First-principles data

crystal	symmetry	theory	volume [Å³/atom]
orthorhombic MgAu₂SiS₄	Pmn2₁, no. 31	PBE+D3(BJ)	21